According to r2SCAN+rVV10 on rescaled PBEsol geometries, the B step (close-packed, with a triangular microfacet) on the Ti-ended (111) surface of TiN (space group Fm-3m) (unreconstructed, one layer high, from the vicinal (331) surface with terraces 6.0 Å wide, second lowest-energy edge termination in PBEsol at midway chemical potentials, whose least coordinated atom is Ti with 2 neighbours, with 0.33 fewer N atoms per period than the crystal and its terraces would have) (remark: run without spin, though a magnetic state lies lower; such dipoles came out smaller than the few measured ones) has a step dipole moment per period (positive if it lowers the work function) of 0.531 D.